Computed values

formula; symmetry; functional; result
CsTlGeBr2Cl2; I4mm; r2SCAN+rVV10; "ab-plane effective electron mass 0.23 m_0; effective electron mass in the c direction 8.6 m_0"
AgMnF6; P-1; r2SCAN+U; "conduction-band effective mass at 42° from the a axis 1.9 m_0; electron mass 44° off the c-axis 2.8 m_0; electron effective mass at 8° from the normal to the ac plane 21 m_0"
KBiNiBr6; P312; r2SCAN+U+rVV10; "ab-plane effective electron mass 18 m_0; effective electron mass in the c direction 15 m_0"
Ca2SeS; P4/nmm; r2SCAN; "ab-plane effective electron mass 0.41 m_0; effective electron mass in the c direction 0.44 m_0"
Lu2O2Se; P6_3/mmc; r2SCAN; "ab-plane effective electron mass 0.45 m_0; effective electron mass in the c direction 0.47 m_0"
CaLaFeSbO6; P1; r2SCAN+U; "electron effective mass m_e* (10° off the b-axis) 0.49 m_0; electron mass 16° off the c-axis 0.56 m_0; electron eff. mass (17° off the (100) normal) 0.61 m_0"
EuMg2Sb2; P-3m1; r2SCAN+rVV10; "ab-plane effective electron mass 0.20 m_0; effective electron mass in the c direction 10 m_0"
K2(N3)Br; P4/mbm; r2SCAN; "ab-plane effective electron mass 0.58 m_0; effective electron mass in the c direction 2.3 m_0"
MgP6N12H4; Cmce; r2SCAN; "electron effective mass along [010] 0.47 m_0; effective electron mass in the c direction 0.54 m_0; electron m* (∥ a) 1.2 m_0"
Ba11(CN2)2N6; P42/mnm; r2SCAN; "ab-plane effective electron mass 0.69 m_0; effective electron mass in the c direction 0.63 m_0"
Cs2RbPtO2; Pnnm; r2SCAN+rVV10; "electron m* (∥ a) 6.4 m_0; effective electron mass in the c direction 9.0 m_0"
Na3Ag3CuCl8; C2/m; r2SCAN; electron mass 18° off the c-axis 41 m_0
Sr2GeSe4; Ama2; r2SCAN+rVV10; "effective electron mass in the c direction 0.40 m_0; electron m* (∥ a) 0.46 m_0; electron effective mass along [010] 0.61 m_0"
BiSbS3; C2/m; r2SCAN+rVV10; "m_e* at 16° from the ab-plane normal 0.57 m_0; electron effective mass along [010] 0.91 m_0; conduction-band effective mass at 16° from the a axis 1.7 m_0"
CaAu2O4; I4_1/a; r2SCAN; "ab-plane effective electron mass 1.9 m_0; effective electron mass in the c direction 6.5 m_0"
Rb2UBrCl6; P1; r2SCAN+U; electron effective mass along [010] 7.1 m_0
Li2CrO4; R-3; r2SCAN; "ab-plane effective electron mass 26 m_0; effective electron mass in the c direction 43 m_0"
NiNb3(PO4)6; P1; r2SCAN+U; "electron mass 5° off the c-axis 1.4 m_0; conduction-band effective mass at 5° from the a axis 1.8 m_0"
Si2Te3S; Cm; r2SCAN+rVV10; "conduction-band effective mass at 2° from the a axis 0.37 m_0; m_e* at 2° from the ab-plane normal 0.57 m_0; electron effective mass along [010] 0.84 m_0"
Ba4InTe5; I4; r2SCAN+rVV10; "ab-plane effective electron mass 11 m_0; effective electron mass in the c direction 0.52 m_0"
RbYTe4; P4/nbm; r2SCAN+rVV10; "ab-plane effective electron mass 0.41 m_0; effective electron mass in the c direction 5.8 m_0"
C4H8N10O6; P2_1/c; r2SCAN+rVV10; "electron eff. mass (7° off the (100) normal) 9.3 m_0; electron mass 7° off the c-axis 19 m_0; electron effective mass along [010] 22 m_0"
Cs2KNbPo4; I-42m; r2SCAN+rVV10; "ab-plane effective electron mass 0.78 m_0; effective electron mass in the c direction 1.2 m_0"
PbSbS2Cl; P2_1/m; r2SCAN+rVV10; "electron effective mass along [010] 0.12 m_0; conduction-band effective mass at 8° from the a axis 2.1 m_0; m_e* at 8° from the ab-plane normal 4.4 m_0"
CaMn5Br12; C2/m; r2SCAN+U+rVV10; "electron effective mass along [010] 1.1 m_0; electron m* (∥ a) 1.1 m_0"
Ca2Mn2O2SeS; Cm; r2SCAN; "effective mass m_n* for electrons 28° away from [10−1] 0.61 m_0; electron effective mass along [010] 0.84 m_0; effective mass m_n* for electrons 15° away from [101] 1.7 m_0"
Li(N2H4)(BH4); Cc; r2SCAN+rVV10; "effective mass m_n* for electrons 21° away from [101] 1.6 m_0; effective mass m_n* for electrons 11° away from [10−1] 2.6 m_0; electron effective mass along [010] 2.7 m_0"
K4CuAgSb2; C2/m; r2SCAN+rVV10; "electron mass 2° off the c-axis 0.21 m_0; electron effective mass along [010] 0.78 m_0; electron eff. mass (2° off the (100) normal) 0.93 m_0"
BaCo2P2; P3_221; r2SCAN; "ab-plane effective electron mass 1.2 m_0; effective electron mass in the c direction 0.61 m_0"
TlAs4O6Br; P6/mmm; r2SCAN+rVV10; "ab-plane effective electron mass 0.73 m_0; effective electron mass in the c direction 2.7 m_0"
Bi6ZnO4(AsO4)4; P1; r2SCAN; "conduction-band effective mass at 13° from the a axis 0.65 m_0; effective mass m_n* for electrons 18° away from [01−1] 1.3 m_0; electron effective mass at 12° from the normal to the ac plane 4.6 m_0"
perovskite CrPuO3; -; r2SCAN+U; "effective electron mass in the c direction 3.0 m_0; electron m* (∥ a) 3.4 m_0; electron effective mass along [010] 3.4 m_0"